Simulation summary

- isolated neutral Ge–W atom pair, lowest electronic state found, relative to the separated-atom limit: scalar-relativistic LDA (remark: not checked against measurements) E_int at R = 0.35 Å 8178.3 eV, E_int at R = 0.4 Å 5538.0 eV, E_int at R = 0.45 Å 3885.5 eV, E_int at R = 0.5 Å 2792.0 eV, E_int at R = 0.6 Å 1472.3 eV, E_int at R = 0.7 Å 803.4 eV
- indium gallium zinc oxide (P2/m), native gallium interstitial (Ga_i), ordered-cation model, N↑ − N↓ equivalent to 1 μB at q = +2 and 0 μB at q = +1, q = +1 not in its lowest-energy configuration but a metastable one: HISS + one-dimensional multiphonon theory with HSE06 coupling (remark: one charge is never the lowest (negative U); the same atoms are lower as another defect; near or past the s-wave limit, so it only shows fast capture; such values missed their lab check badly, and real capture can be far faster) electron-capture cross section of the +2 charge state at room temperature, direct multiphonon process 6e-12 cm²
- CeF2(H2O)6+ + F- = CeF3(H2O)3 + 3 H2O (aqueous): PBE0-D3(BJ)/SMD//B3LYP-D4 with no outer waters (remark: the same calculation in ωB97M-V/SMD missed its lab check; the method's mean absolute error on like measurements is 8.8 log units) log K for binding at 25 °C 15.2
- RuSi (Pm-3m), Cl on Si's site: r2SCAN + defect scattering theory (remark: not checked against measurements; may not be converged with the cell's size) Δρ0/c in the dilute limit 22.7 μΩ cm per at.%
- gas-phase dissociative ionization e⁻ + SnCl3(acac) → SnCl2(acac)⁺ + Cl + 2 e⁻, acac: acetylacetonato: B2GP-PLYP-D3(BJ)//ωB97X-D3(BJ) (remark: not checked against measurements) thermodynamic energy threshold E_thr at 0 K 10.05 eV
- hydroxylated α-Al2O3(0001) slab carrying 15.3 bridging OH groups per square nanometer of surface, F atom (bonded to Mo) of intact adsorbed MoF6, areal coverage of 0.73 per square nanometer: HSE06 ΔSCF on r2SCAN+rVV10 geometries (remark: its lab check passed, but had no case like this; a bond of the surface opens; less sure, as electrons probably drifted into a level that the hole pulls down; a charge-transfer final state, so the main line may lie higher) F 1s binding energy (referenced to the vacuum level of the adsorbate-free surface, calibrated to one measured line) 689.54 eV
- Mo substituting for one Co atom 4.0 Å beneath the (0001) surface of ferromagnetic Co: rev-vdW-DF2 (remark: this method missed its lab check on pure metals) ΔE for host + Mo(s) → host with Mo replacing one Co + Co(s, ferromagnetic) 0.60 eV
- dipalladium silicide (P-62m), hop of a host Si atom into an adjacent Si vacancy, 3.5 Å hop between symmetry-equivalent Si sites (Wyckoff 1b), jump vector (0, 0, 1) in fractional coordinates: LAK + a wind-force scattering model (remark: the same calculation in r2SCAN missed its lab check; the crystal distorts easily, so it may depend on the cell; may depend on the cell's size; another atom leaves its site on the way; its sign is often wrong in transition metals) wind effective valence times resistivity, K, with the current parallel to the atomic jump (negative sign for a wind force along the electron flow) 55 μΩ cm
- surface reaction BHF_ads → BH_ads + F_ads on single-crystal Mo(321): r2SCAN+rVV10//rev-vdW-DF2 (remark: not checked against measurements) reaction energy with each species adsorbed separately -0.94 eV
- a single Ru adatom on Cu(100) with Au in a quarter of its top layer: r2SCAN+rVV10 (remark: the added element's arrangement is assumed) minimum adatom–Cu distance at the TS of the lowest-barrier hop 2.30 Å, height above the topmost atom of the clean surface at the saddle point of the lowest-barrier hop 1.55 Å, net Bader charge at the saddle point of the lowest-energy hopping path 0.20 e, abs(μ_spin) on the adatom (Hirshfeld, easiest-hop saddle) 2.59 μ_B
- Nb(110) slab with a single Zn-for-Nb substitution at 2.2 Å depth: r2SCAN+rVV10 on rescaled rev-vdW-DF2 geometries (remark: the same calculation in rev-vdW-DF2 missed its lab check on pure metals) Zn_Nb defect formation energy with chemical potentials from solid Zn and solid Nb 0.30 eV, impurity segregation energy, E(this site) − E(same site type 4.6 Å deep) 0.34 eV
- interstitially incorporated Li in amorphous MgSiO3, defect charge +1, EF at mid-gap, mean over cells (lowest-energy site in each): r2SCAN+rVV10 on r2SCAN geometries (remark: not checked against measurements; a learned potential made the glass; the glass settled further in some cells) heat of solution relative to bulk Li -2.58 eV, solution energy relative to an isolated Li atom -4.20 eV
- decomposition of adsorbed SiBr2 to adsorbed SiBr and adsorbed Br on silicon-terminated TiSi(210) (indexed with b < c < a): harmonic transition-state theory on rev-vdW-DF2 (remark: this method missed its lab check on barriers) log10(k1/s⁻¹), forward step, T = 200 °C 11.5, log10(k1/s⁻¹), forward step, T = 300 °C 11.7, log10(k1/s⁻¹), forward step, T = 400 °C 11.9, common logarithm of the rate constant of the back reaction in s⁻¹ per site, at 300 °C and unit coverages 12.0, log10 of the reactive sticking coefficient at 300 °C 0.0
- gas-phase dissociation SiHMeCl → SiMeCl + H: CCSD(T)//ωB97X-D3(BJ) (remark: not checked against measurements) dissociation energy at 0 K 2.41 eV
- the aqueous cleavage of the In-P bond of In(OH)2(H2O)-PH2 (a cluster model of InP) by H2SO4, 3 further explicit waters, etchant at 1 mol/L, its parts already together, a path on which the metal first binds the new group: ωB97M-V/C-PCM//B3LYP-D4 (remark: this method missed its lab check; includes the metal's uptake of water; the metal may hold too few waters) complexation free energy at 25 °C (reactant complex minus separated reactants) -86.7 kJ/mol, ΔG‡(TS1) vs. separated reactants (In–O formation, 25 °C) -80.0 kJ/mol, G(first intermediate) − G(separated reactants) at 25 °C (intermediate with the bond intact and a new non-water group on the metal) -112.2 kJ/mol, ΔG‡ of TS2 (2 H transfers) measured from the separated reactants at 25 °C -33.4 kJ/mol, ΔG(separated reactants → Int2) at 25 °C, with the bond still intact and a new ligand other than water on the metal -92.6 kJ/mol, G_rel of the 3rd TS (In-P bond-breaking step, T = 25 °C, zero at isolated reactants) -54.5 kJ/mol
- zinc-blende Ge0.5Si0.5, boron interstitial (B_i), modeled as ordered, q = +1 defects at 1E20/cm³, no phonon scattering by electrons or holes: r2SCAN + T-matrix and Boltzmann transport (remark: this method missed its lab check on dopants that give free carriers; the real, disordered material conducts heat much less well) lattice thermal conductivity κL at 200 K 120 W m-1 K-1, lattice thermal conductivity κL at 400 K 61.8 W m-1 K-1, lattice thermal conductivity κL at 600 K 42.8 W m-1 K-1
- a-In-Zn-O (cation ratio In:Zn = 1:1), O atom (bonded to 3 In and 1 Zn; 3.41 Å from the defect) at interstitial H (charge +1; as a hydroxyl; nearest metals Zn at 2.3 Å, Zn at 2.5 Å, In at 2.6 Å, Zn at 2.9 Å and In at 2.9 Å): HSE06 on r2SCAN geometries (remark: such values missed their lab check; a learned potential made the glass) ¹⁷O quadrupole coupling constant (C_Q) -2.06 MHz
- In_Si in free-standing monolayer MoSi2N4: HSE06 (remark: an unsure charge correction; such values missed their lab check) charge-state transition level (-1/-2) referenced to the VBM 2.86 eV, charge-state transition level (-1/-2) under the CBM -0.58 eV, vacuum-referenced (-1/-2) charge transition level -2.93 eV
- interstitial H in a stack of amorphous ZrO2 between TiN(001) electrodes, 1.8 Å from the electrode's outer plane at interface 1, 8.6×10¹³ per cm²: PBEsol (remark: one site in one model; the oxide holds a little charge at the Fermi level; only its sign was checked against measurements) change in n-type Schottky barrier height, ΔSBH_n (positive with rising EWF) -0.06 eV
- dissociative electron ionisation of an isolated Mo(CF3)F5 molecule into MoF5⁺, neutral CF3 and 2 outgoing electrons: PBE0-D3(BJ)//ωB97X-D3(BJ) (remark: not checked against measurements) thermodynamic energy threshold E_thr at 0 K 10.86 eV
- (323) twin boundary in θ-CuAl2: PBEsol (remark: not checked against measurements) W_sep (work of separation) 2.37 J/m2
- gas-phase electron-impact dissociative ionization GeF2(NH2) + e⁻ → F⁺ + GeF(NH2) + 2e⁻: PBE0-D3(BJ)//ωB97X-D3(BJ) (remark: not checked against measurements) thermodynamic energy threshold E_thr at 0 K 20.56 eV
- cleavage of the Si-N bond in Si(NH2)2F-NH2 (a Si3N4 model cluster) by aqueous F⁻, microsolvated by 3 extra waters, 1 mol/L etchant, associative route, not the most favorable path found: DLPNO-CCSD(T)/CBS//B3LYP-D4 plus ωB97M-V/SMD solvation (remark: this method missed its lab check; ωB97M-V's Si-N barriers are far below those from measured etch rates) Gibbs free energy of activation ΔG‡ at 25 °C for the greatest climb from the reactants or any previously reached minimum 86.8 kJ/mol
- gas-phase reaction RuO4 + HOSiH2OSiH2OH → RuO3(OSiH2OSiH2OH)(OH), path: proton relay through the neighboring OH; second reactant: a molecular model of a pair of neighbouring silanols; surface modeled: silica: transition-state theory with Eckart tunneling on PBE0-D3(BJ)//ωB97X-D3(BJ) (remark: not checked against measurements; the direct proton transfer may be lower) log10(k∞/cm³ molecule⁻¹ s⁻¹) at 100 °C -32.4, log10(k∞/cm³ molecule⁻¹ s⁻¹) at 200 °C -29.0, log10(k∞/cm³ molecule⁻¹ s⁻¹) at 300 °C -26.7, log10(k∞/cm³ molecule⁻¹ s⁻¹) at 400 °C -25.0